r²SCAN+rVV10 gives a neutral Ga atom on Si's site in clean Si(001)-2×1, calculated in a cell of four dimers (1.18 nm² cell) (remark: includes a rearrangement of the surface) a ⟨d(Ga–host)⟩ for Ga in atomic layer 2 of 2.46 Å.